{"formula": "YLa5O9", "sg": "R3", "case": "+1.2% biaxial strain in the (0001) plane", "xc": "GGA-PBE", "total energy per atom referenced to zero strain [meV per atom]": 2.990, "mean biaxial stress (tension positive) [GPa]": 2.611}